Calculated properties

1. Ta₄Cl₁₆F₄ (solid), I4̄ molecular crystal with 1 formula unit in the primitive unit cell: PBE0-D4//rev-vdW-DF2 (remark: the same calculation in rev-vdW-DF2 missed its lab check on differences between like compounds; melting and decomposition are ignored) decadic logarithm of the saturation pressure p_sat in Pa at 25 °C 0.1, decadic logarithm of the saturation pressure p_sat in Pa at 50 °C 1.3, decadic logarithm of the saturation pressure p_sat in Pa at 100 °C 3.1, decadic logarithm of the saturation pressure p_sat in Pa at 150 °C 4.5, T_sub at a vapor pressure of 1 Torr 345 K
2. W(C₆H₆)(CO)₃ (solid), P21/m molecular crystal with 2 formula units in the primitive unit cell: rev-vdW-DF2 (remark: this method missed its lab check on differences between like compounds; melting and decomposition are ignored; this method overstates metal-organics' vapor pressures, on average over tenfold; a very soft mode may overstate the entropy and pressure; this functional's sublimation energies depend on the pseudopotentials) decadic logarithm of the saturation pressure p_sat in Pa at 25 °C -3.0, decadic logarithm of the saturation pressure p_sat in Pa at 100 °C 0.6, decadic logarithm of the saturation pressure p_sat in Pa at 150 °C 2.4, decadic logarithm of the saturation pressure p_sat in Pa at 200 °C 3.7, T_sub at a vapor pressure of 1 Torr 416 K
3. solid Ni(C12H28NP2STe)2 (C12H28NP2STe has SMILES CC(C)P(=S)(N=P([Te-])(C(C)C)C(C)C)C(C)C), P1̄ molecular crystal with 1 formula unit in the primitive unit cell: r²SCAN+rVV10//rev-vdW-DF2 (remark: the same calculation in rev-vdW-DF2 missed its lab check on differences between like compounds; melting and decomposition are ignored) decadic logarithm of the saturation pressure p_sat in Pa at 25 °C -18.5, decadic logarithm of the saturation pressure p_sat in Pa at 300 °C 0.5, decadic logarithm of the saturation pressure p_sat in Pa at 350 °C 2.1, decadic logarithm of the saturation pressure p_sat in Pa at 400 °C 3.5, T_sub at a vapor pressure of 1 Torr 625 K
4. solid C5H10Si (SMILES C#C[Si](C)(C)C), crystal of discrete molecules, P21, 6 f.u. per primitive cell: PBE0-D4//rev-vdW-DF2 (remark: the same calculation in rev-vdW-DF2 missed its lab check on differences between like compounds; melting and decomposition are ignored) decadic logarithm of the saturation pressure p_sat in Pa at -100 °C -0.6, decadic logarithm of the saturation pressure p_sat in Pa at -50 °C 2.6, decadic logarithm of the saturation pressure p_sat in Pa at 0 °C 4.7, decadic logarithm of the saturation pressure p_sat in Pa at 25 °C 5.4, T_sub at a vapor pressure of 1 Torr 213 K
5. solid W(C5H12N2S)(CO)5 (C5H12N2S has SMILES CN(C)C(=S)N(C)C), P21/c molecular crystal with 4 formula units in the primitive unit cell: rev-vdW-DF2 (remark: this method missed its lab check on differences between like compounds; melting and decomposition are ignored; this method overstates metal-organics' vapor pressures, on average over tenfold; this functional's sublimation energies depend on the pseudopotentials) decadic logarithm of the saturation pressure p_sat in Pa at 25 °C -4.1, decadic logarithm of the saturation pressure p_sat in Pa at 100 °C 0.5, decadic logarithm of the saturation pressure p_sat in Pa at 150 °C 2.6, decadic logarithm of the saturation pressure p_sat in Pa at 200 °C 4.2, T_sub at a vapor pressure of 1 Torr 412 K
6. solid Sb4O6 (SMILES [O]1[Sb]2[O][Sb]3[O][Sb]1[O][Sb]([O]2)[O]3), molecular crystal, space group Fd-3m, 2 formula units per primitive cell: PBE0-D4//rev-vdW-DF2 (remark: the same calculation in rev-vdW-DF2 missed its lab check on differences between like compounds; melting and decomposition are ignored) decadic logarithm of the saturation pressure p_sat in Pa at 25 °C -27.0, decadic logarithm of the saturation pressure p_sat in Pa at 550 °C -0.3, decadic logarithm of the saturation pressure p_sat in Pa at 600 °C 0.5, decadic logarithm of the saturation pressure p_sat in Pa at 650 °C 1.2, T_sub at a vapor pressure of 1 Torr 990 K
7. solid Al(C2H6Se)Cl3 (C2H6Se has SMILES C[Se]C), molecular crystal, space group Pbcm, 4 formula units per primitive cell: PBE0-D4//rev-vdW-DF2 (remark: the same calculation in rev-vdW-DF2 missed its lab check on differences between like compounds; melting and decomposition are ignored; this method overstates metal-organics' vapor pressures, on average over tenfold) decadic logarithm of the saturation pressure p_sat in Pa at 25 °C 0.2, decadic logarithm of the saturation pressure p_sat in Pa at 75 °C 2.4, decadic logarithm of the saturation pressure p_sat in Pa at 125 °C 4.1, T_sub at a vapor pressure of 1 Torr 340 K
8. SiH₄ (solid), molecular crystal, space group P212121, 4 formula units per primitive cell, hypothetical packing copied from the Ge analogue: PBE0-D4//rev-vdW-DF2 (remark: the same calculation in rev-vdW-DF2 missed its lab check on differences between like compounds; melting and decomposition are ignored; the crystal has an imaginary mode) decadic logarithm of the saturation pressure p_sat in Pa at -175 °C 1.5, decadic logarithm of the saturation pressure p_sat in Pa at -125 °C 4.8, decadic logarithm of the saturation pressure p_sat in Pa at 25 °C 8.0, T_sub at a vapor pressure of 1 Torr 105 K
9. solid Bi(Me)3, P1̄ molecular crystal with 2 formula units in the primitive unit cell: rev-vdW-DF2 (remark: this method missed its lab check on differences between like compounds; melting and decomposition are ignored; this method overstates metal-organics' vapor pressures, on average over tenfold; this functional's sublimation energies depend on the pseudopotentials) decadic logarithm of the saturation pressure p_sat in Pa at -125 °C -2.2, decadic logarithm of the saturation pressure p_sat in Pa at -75 °C 1.9, decadic logarithm of the saturation pressure p_sat in Pa at -25 °C 4.3, decadic logarithm of the saturation pressure p_sat in Pa at 25 °C 5.8, T_sub at a vapor pressure of 1 Torr 202 K
10. solid In(C9H19N)(C3HF6O)3 (C9H19N has SMILES CC1(C)CCCC(C)(C)N1, C3HF6O has SMILES [O-]C(C(F)(F)F)C(F)(F)F), molecular crystal, space group P21/c, 4 formula units per primitive cell: rev-vdW-DF2 (remark: this method missed its lab check on differences between like compounds; melting and decomposition are ignored; this method overstates metal-organics' vapor pressures, on average over tenfold; a very soft mode may overstate the entropy and pressure; this functional's sublimation energies depend on the pseudopotentials) decadic logarithm of the saturation pressure p_sat in Pa at 25 °C -4.1, decadic logarithm of the saturation pressure p_sat in Pa at 75 °C -0.7, decadic logarithm of the saturation pressure p_sat in Pa at 125 °C 1.9, decadic logarithm of the saturation pressure p_sat in Pa at 175 °C 3.8, T_sub at a vapor pressure of 1 Torr 404 K
11. solid C8H20Sb2 (SMILES C[CH2][Sb]([CH2]C)[Sb]([CH2]C)[CH2]C), P1̄ molecular crystal with 2 formula units in the primitive unit cell: r²SCAN-D4//rev-vdW-DF2 (remark: the same calculation in rev-vdW-DF2 missed its lab check on differences between like compounds; melting and decomposition are ignored; the crystal's bond lengths may be wrong, to judge by measurements) decadic logarithm of the saturation pressure p_sat in Pa at 25 °C -0.1, decadic logarithm of the saturation pressure p_sat in Pa at 50 °C 1.3, decadic logarithm of the saturation pressure p_sat in Pa at 100 °C 3.4, decadic logarithm of the saturation pressure p_sat in Pa at 150 °C 5.0, T_sub at a vapor pressure of 1 Torr 342 K
12. SnBr₄ (solid), P21/c molecular crystal with 4 formula units in the primitive unit cell: r²SCAN-D4//rev-vdW-DF2 (remark: the same calculation in rev-vdW-DF2 missed its lab check on differences between like compounds; melting and decomposition are ignored) decadic logarithm of the saturation pressure p_sat in Pa at -25 °C 2.6, decadic logarithm of the saturation pressure p_sat in Pa at 25 °C 4.4, decadic logarithm of the saturation pressure p_sat in Pa at 75 °C 5.7, T_sub at a vapor pressure of 1 Torr 238 K